First-principles data

1. Al4SSe2Te, free-standing 2D crystal: DFT (LDA) minimum optical phonon frequency ω_min at the Γ point (imaginary modes negative) 54.26 1/cm
2. MgH2SO5 in C2/c: SevenNet-l3i5 (machine-learned potential) minimum optical phonon frequency ω_min at the Γ point (imaginary modes negative) 74.15 1/cm
3. GeO8SiSn2 in #35: SevenNet-0 (machine-learned potential) minimum optical phonon frequency ω_min at the Γ point (imaginary modes negative) 137.8 1/cm
4. pyrochlore Lu2O7Zr2: MACE-MPA-0 (machine-learned potential) minimum optical phonon frequency ω_min at the Γ point (imaginary modes negative) -37.51 1/cm
5. AgAuTe in #63: DFT-PBEsol minimum optical phonon frequency ω_min at the Γ point (imaginary modes negative) 24.90 1/cm
6. Ta2Nb3TiC6 in Pm: PET-OMat-S (machine-learned potential) minimum optical phonon frequency ω_min at the Γ point (imaginary modes negative) 102.0 1/cm
7. Ge7Si in #25, (100) plane strained biaxially by +3%: Tersoff (force field) minimum optical phonon frequency ω_min at the Γ point (imaginary modes negative) 108.9 1/cm
8. P4Si3 in #173: DFT-PBE minimum optical phonon frequency ω_min at the Γ point (imaginary modes negative) 65.56 1/cm
9. InN6Sc4Y in #99: PET-OMat-S (machine-learned potential) minimum optical phonon frequency ω_min at the Γ point (imaginary modes negative) 93.32 1/cm
10. pseudocubic cadmium indium selenide, -2.4% axial strain in the [100] direction: DFT-PBEsol minimum optical phonon frequency ω_min at the Γ point (imaginary modes negative) 47.57 1/cm
11. minrecordite (C2CaO6Zn): r2SCAN+D3(BJ)-ATM minimum optical phonon frequency ω_min at the Γ point (imaginary modes negative) 130.3 1/cm, one-third of the trace of the high-frequency dielectric tensor 2.912, directionally averaged long-wavelength refractive index 1.706, birefringence n∥ − n⊥ relative to the optic axis -0.200; vs experiment: refractive index = 1.55 (minrecordite, at 589 nm, along c)
12. wurtzite aluminum phosphide in #186, under biaxial strain of -3.6% in the (11-20) plane, other dimensions fixed: WC minimum optical phonon frequency ω_min at the Γ point (imaginary modes negative) 79.93 1/cm
13. AlCl3 (aluminum chloride) in #12, (001) plane strained biaxially by -2.25%: PBE+D3(BJ) minimum optical phonon frequency ω_min at the Γ point (imaginary modes negative) 119.2 1/cm, one-third of the trace of the high-frequency dielectric tensor 3.173, directionally averaged long-wavelength refractive index 1.781; vs experiment: unstrained AlCl3 (C2/m): refractive index = 1.56 (at 589 nm)
14. 2H-silver, (0001) plane strained biaxially by +1.5%: DFT-r2SCAN minimum optical phonon frequency ω_min at the Γ point (imaginary modes negative) 70.40 1/cm
15. AsBaIPb in #25: AM05 (remark: doubtful: it relaxed to a cell whose proportions differ from the given one's by over 8%) minimum optical phonon frequency ω_min at the Γ point (imaginary modes negative) -30.18 1/cm
16. CdSe2Zn in #115: r2SCAN+D3(BJ)-ATM minimum optical phonon frequency ω_min at the Γ point (imaginary modes negative) 53.10 1/cm
17. Ga5In3N8 in #6: MACE-MPA-0 (machine-learned potential) minimum optical phonon frequency ω_min at the Γ point (imaginary modes negative) 92.32 1/cm
18. AlAsGa3Sb3 in #160: DFT-PBEsol minimum optical phonon frequency ω_min at the Γ point (imaginary modes negative) 36.49 1/cm
19. CuInTe2 in R-3m: DFT-PBEsol minimum optical phonon frequency ω_min at the Γ point (imaginary modes negative) 55.38 1/cm
20. La2LuO6Y in #156: DFT-PBE minimum optical phonon frequency ω_min at the Γ point (imaginary modes negative) 57.73 1/cm, one-third of the trace of the high-frequency dielectric tensor 4.630, directionally averaged long-wavelength refractive index 2.152, birefringence n∥ − n⊥ relative to the optic axis -0.044
21. 2H-WSe2 in P63/mmc: r2SCAN+rVV10 minimum optical phonon frequency ω_min at the Γ point (imaginary modes negative) 21.70 1/cm
22. anatase TiO2 in I41/amd, -3% biaxial strain in the (100) plane: DFT-r2SCAN minimum optical phonon frequency ω_min at the Γ point (imaginary modes negative) 86.05 1/cm
23. Cd2Sc in #141: PET-OMat-S (machine-learned potential) minimum optical phonon frequency ω_min at the Γ point (imaginary modes negative) 47.93 1/cm
24. AsI3 in P63: PET-OMat-S+D3(BJ) (machine-learned potential) minimum optical phonon frequency ω_min at the Γ point (imaginary modes negative) 36.51 1/cm